DFT results

formula; system; method; mean O-W bond length to the surface [Å]; mean fragment charge (Bader) for the largest adsorbed piece of a molecule [e]; change in the cell's dipole moment from the uninhibited surface (positive if its positive end points outward) [e Å]
W(110) (clean surface); inhibitor layer of HCOOH (bound by HCOOH → CHO2* + ½ H2), 0.7 molecules per nm² in a 1.48 nm² surface cell; r2SCAN+rVV10; 2.09; -0.72; 0.30